First-principles data

When V$_{3}$RuRh$_{4}$ [Amm2, orthorhombic] is calculated with r²SCAN, the elastic tensor component C$_{11}$ is 476 GPa, the elastic tensor component C$_{12}$ is 147 GPa, the elastic tensor component C$_{13}$ is 180 GPa, the elastic tensor component C$_{22}$ is 468 GPa, the elastic tensor component C$_{23}$ is 141 GPa and the elastic tensor component C$_{33}$ is 425 GPa.
When Na$_{3}$Al(HPO$_{4}$)(PO$_{4}$)(OH) [C2/m, monoclinic] is calculated with r²SCAN, the elastic tensor component C$_{46}$ is -6.1 GPa.
When BiCuS$_{3}$ [Pnma, orthorhombic] is calculated with r²SCAN, the elastic tensor component C$_{44}$ is 21.8 GPa, the elastic tensor component C$_{55}$ is 12.3 GPa and the elastic tensor component C$_{66}$ is 13.8 GPa.
When Ca$_{2}$Rh$_{3}$IrGa$_{4}$ [P$\bar{4}$m2, tetragonal] is calculated with r²SCAN, the elastic tensor component C$_{11}$ is 166 GPa, the elastic tensor component C$_{12}$ is 80.6 GPa, the elastic tensor component C$_{13}$ is 103 GPa, the elastic tensor component C$_{33}$ is 158 GPa, the elastic tensor component C$_{44}$ is 30.9 GPa and the elastic tensor component C$_{66}$ is 36.5 GPa.
When V$_{5}$Fe$_{4}$Zn [P4/mmm, tetragonal] is calculated with r²SCAN, the elastic tensor component C$_{11}$ is 233 GPa, the elastic tensor component C$_{12}$ is 63.8 GPa, the elastic tensor component C$_{13}$ is 74.4 GPa, the elastic tensor component C$_{33}$ is 210 GPa, the elastic tensor component C$_{44}$ is 107 GPa and the elastic tensor component C$_{66}$ is 105 GPa.
We ran r2SCAN+rVV10 on PtOF$_{2}$ [Pca2$_{1}$, orthorhombic] (remark: elastically unstable) and found that its elastic tensor component C$_{44}$ is -4.4 GPa, its elastic tensor component C$_{55}$ is 112 GPa and its elastic tensor component C$_{66}$ is 8.4 GPa.
We ran r2SCAN+U on quadruple perovskite TbCu3Fe4O12 and found that its elastic tensor component C$_{11}$ is 347 GPa, its elastic tensor component C$_{12}$ is 144 GPa and its elastic tensor component C$_{44}$ is 104 GPa.
When MnRh$_{4}$In$_{3}$ [P4/mmm, tetragonal] is calculated with r²SCAN, the elastic tensor component C$_{11}$ is 290 GPa, the elastic tensor component C$_{12}$ is 94.7 GPa, the elastic tensor component C$_{13}$ is 134 GPa, the elastic tensor component C$_{33}$ is 253 GPa, the elastic tensor component C$_{44}$ is 97.8 GPa and the elastic tensor component C$_{66}$ is 57.0 GPa.
When potassium metatitanate [Cmcm, orthorhombic] is calculated with r²SCAN, the elastic tensor component C$_{44}$ is 37.3 GPa, the elastic tensor component C$_{55}$ is 10.6 GPa and the elastic tensor component C$_{66}$ is 24.7 GPa.
We ran r2SCAN+rVV10 on C$_{8}$H$_{8}$HoNO$_{9}$ [P$\bar{1}$, triclinic] and found that its elastic tensor component C$_{24}$ is 6.6 GPa, its elastic tensor component C$_{25}$ is -0.2 GPa, its elastic tensor component C$_{26}$ is -0.7 GPa, its elastic tensor component C$_{34}$ is -18.6 GPa, its elastic tensor component C$_{35}$ is 11.0 GPa and its elastic tensor component C$_{36}$ is -5.3 GPa.
We ran r²SCAN on YMo$_{6}$Se$_{4}$S$_{4}$ [P1, triclinic] and found that its elastic tensor component C$_{44}$ is 14.5 GPa, its elastic tensor component C$_{55}$ is 31.2 GPa, its elastic tensor component C$_{66}$ is 33.7 GPa, its elastic tensor component C$_{14}$ is 22.8 GPa, its elastic tensor component C$_{15}$ is -21.0 GPa and its elastic tensor component C$_{16}$ is -10.6 GPa.
We ran r2SCAN+U on FeTe$_{2}$O$_{5}$ [Pna2$_{1}$, orthorhombic] and found that its elastic tensor component C$_{44}$ is 32.7 GPa, its elastic tensor component C$_{55}$ is 42.0 GPa and its elastic tensor component C$_{66}$ is 27.4 GPa.